When ZrW5N6 (P-31m) (-0.5% uniaxial strain along [1-100]) is calculated with PW91, the density of states within about 0.4 eV of the Fermi level is 0.435 states/eV per atom.

When Ti<sub>3</sub>NbO<sub>8</sub> (P2/m) (ε<sub>biax</sub> = +1.5% in the (100) plane) is calculated with r2SCAN+SOC (remark: doubtful), the density of states within about 0.4 eV of the Fermi level is 0.367 states/eV per atom.

When FeNi<sub>2</sub>Se<sub>4</sub> (Fd-3m) (using the FeNi<sub>2</sub>S<sub>4</sub> cell parameters) is calculated with DFT-PBEsol, the density of states within about 0.4 eV of the Fermi level is 0.422 states/eV per atom.

When Ag11CuSn4 (Pmm2) (-1.2% biaxial strain in the (001) plane) is calculated with DFT-PBE (remark: doubtful: the k-mesh, or the interpolation on it, may be too coarse), the density of states within about 0.4 eV of the Fermi level is 0.263 states/eV per atom.

When In<sub>3</sub>B<sub>5</sub>N<sub>8</sub> (P3m1) is calculated with r2SCAN+D3(BJ), the density of states within about 0.4 eV of the Fermi level is 0.240 states/eV per atom.

When HgSe2 (Pa-3) is calculated with DFT-PBEsol, the density of states within about 0.4 eV of the Fermi level is 0.237 states/eV per atom, the elastic constant C11 is 47.56 GPa, the elastic constant C12 is 55.41 GPa and the elastic constant C44 is 14.12 GPa.

When W2MoS6O3 (Cmmm) is calculated with DFT-r2SCAN, the density of states within about 0.4 eV of the Fermi level is 0.263 states/eV per atom.

When RhIr<sub>3</sub>O<sub>8</sub> (Cmmm) ([001]–[010] shear strain: +2.25%) is calculated with DFT-PBEsol, the density of states within about 0.4 eV of the Fermi level is 0.479 states/eV per atom, the energy relative to the unstrained cell is 1.829 meV/atom and the shear stress is 2.460 GPa.

We ran LAK on TiTa2Co9 (P4/mmm) (at 10 GPa) and found that its density of states within about 0.4 eV of the Fermi level is 0.711 states/eV per atom.

We ran DFT-PBEsol on Sc<sub>3</sub>YIn<sub>2</sub>Ga<sub>3</sub>P<sub>9</sub> (P31m) and found that its density of states within about 0.4 eV of the Fermi level is 0.296 states/eV per atom.

When WS2 (Pa-3) (at 3 GPa) is calculated with DFT-PBEsol, the density of states within about 0.4 eV of the Fermi level is 1.003 states/eV per atom.

When ordered PdGe<sub>0.5</sub>Si<sub>0.5</sub> (Cm) (using the Ni<sub>2</sub>GeSi cell parameters) is calculated with DFT-PBEsol, the density of states within about 0.4 eV of the Fermi level is 0.200 states/eV per atom.